Computed values

Calculations on YInSe2 [R-3m] with DFT (PBEsol) yield a second-order elastic constant C13 of 28.92 GPa, a second-order elastic constant C33 of 80.93 GPa, a second-order elastic constant C44 of 29.57 GPa, a Poisson's ratio (Hill) of 0.251, a longitudinal wave speed cL in a polycrystal of 3.720 km s⁻¹ and a shear sound speed (polycrystalline) of 2.145 km s⁻¹.
Calculations on Hf₃Ru₂Ni [#123] with PET-OMat-S (machine-learned potential) yield an incompressibility of 176 GPa.
Calculations on Hf₂W₃ [#166] with r2SCAN meta-GGA yield a density of states within about 0.2 eV of the Fermi energy of 0.875 states/eV per atom.
Calculations on ordered Cu₂SnSe₁.₅S₀.₅Te [#1] with DFT (PBEsol) yield an incompressibility of 62 GPa.
Calculations on La₃RuZn₂ [#123] with SevenNet-l3i5 (machine-learned potential) yield a min. optical phonon freq. at Γ (imag. as negative) of 31.76 1/cm.
Calculations on BaScS₂F [#123] with r2SCAN meta-GGA (remark: without LO-TO splitting) yield an ω_max(Γ) of 388 1/cm.
With DFT (PBEsol), we obtain for Mo [Im-3m] a λep of 0.427 and an electronic MFP λe (T = 300 K) of 12.76 nm. As measured, Mo (Im-3m) has an electron–phonon coupling constant of 0.41 (bcc).
With LDA (VWN), we obtain for GeAlSbSe [#156] a calculated energy gap of 0.55 eV.